Calculated properties

1L-YOI/1L-ZrSe2 | r²SCAN+rVV10 with HSE06 band edges (remark: this method failed a lab check: barrier for holes) | barrier height for holes going from ZrSe2 to YOI: 0.863 eV